Simulation summary

Al₃As₄Ga₅Sb₄ [Amm2], +3% strain applied along the [100] axis by r²SCAN => computed minimum direct band gap 0.469 eV